We ran r2SCAN meta-GGA on Ni4CuN (nickel copper nitride) [C2/c] and found that its mean interband ε2 from 800 to 2500 nm is 45.
We ran r2SCAN meta-GGA on intermetallic PdPt5 [P4/mmm] and found that its mean interband ε2 from 800 to 2500 nm is 52.